Calculations on a (010) slab of Mg₅VO₆ (C2/m) (film 13.4 angstroms in thickness) with LDA+U (remark: doubtful: it includes the strain energy of another functional's geometry) yield a surface energy per unit area of 2.71 J/m2. Calculations on a (010) slab of BeHgZnTe₃ (Imm2) (film 6.4 angstroms in thickness) with LDA (remark: doubtful: it includes the strain energy of another functional's geometry) yield a surface energy per unit area of 0.49 J/m2. With HSE06, we obtain for a (001) slab of YAu₃ (Pmmn) (film 15.3 angstroms in thickness) (remark: doubtful: it includes the strain energy of another functional's geometry) a surface energy per unit area of 1.32 J/m2. Calculations on the (110) surface of CaZnIn4 (Cmcm) (8.6 Å film) with HSE06 (remark: doubtful: it includes the strain energy of another functional's geometry) yield a surface energy per unit area of 0.55 J/m2. Calculations on a (001) slab of YNi₄As₂ (P4₂/mnm) (film 7.5 angstroms in thickness) with HSE06 (remark: doubtful: it includes the strain energy of another functional's geometry) yield a surface energy per unit area of 1.64 J/m2. Calculations on a (112̄0) slab of ZnHfN₂ (R3̄m) (film 5.0 angstroms in thickness) with PBEsol yield a surface energy per unit area of 1.62 J/m2. Calculations on the (110) surface of AgCu6 (Immm) (10.5 Å film) with PET-OMAD-S (machine-learned potential) yield a surface energy per unit area of 1.47 J/m2. With HSE12s, we obtain for a (100) slab of Pd₂AsTe (P2₁/c) (film 8.1 angstroms in thickness) (remark: doubtful: it includes the strain energy of another functional's geometry) a surface energy per unit area of 0.27 J/m2. Calculations on a (010) slab of ordered InP₀.₈Sb₀.₂ (Cm) (film 6.4 angstroms in thickness) with SevenNet-0 (machine-learned potential) yield a surface energy per unit area of 0.43 J/m2. Calculations on the (11-20) surface of BaSbAs (P3m1) (7.2 Å film) with PBEsol yield a surface energy per unit area of 0.41 J/m2. Calculations on the (10-10) surface of MgPt2Ga (P63/mmc) (11.0 Å film) with HSE06 (remark: doubtful: it includes the strain energy of another functional's geometry) yield a surface energy per unit area of 1.62 J/m2. Calculations on a (100) slab of ordered Hg₀.₆Zn₀.₄Te (C2) (film 15.0 angstroms in thickness) with HSE06 yield a surface energy per unit area of 0.39 J/m2. With r²SCAN+SOC, we obtain for a (101̄0) slab of Mg₃Y₃PtSi₂ (P6̄2m) (film 12.4 angstroms in thickness) a surface energy per unit area of 1.35 J/m2. Calculations on a (110) slab of Ga₂V₂O₇ (C2/m) (film 14.6 angstroms in thickness) with HISS (remark: doubtful: it includes the strain energy of another functional's geometry) yield a surface energy per unit area of 0.14 J/m2. With r²SCAN, we obtain for a (010) slab of ordered BaSn₀.₅Ge₀.₅ (Amm2) (film 7.7 angstroms in thickness) a surface energy per unit area of 0.82 J/m2. With LDA (VWN), we obtain for the (010) surface of VCr (Cmmm) (10.4 Å film) (remark: doubtful: it includes the strain energy of another functional's geometry) a surface energy per unit area of 3.22 J/m2.